We ran r²SCAN+U on Mn13O16(PO4)2 (I4122) and found that its modulus of rigidity is 80 GPa and its Young's modulus of elasticity is 208 GPa.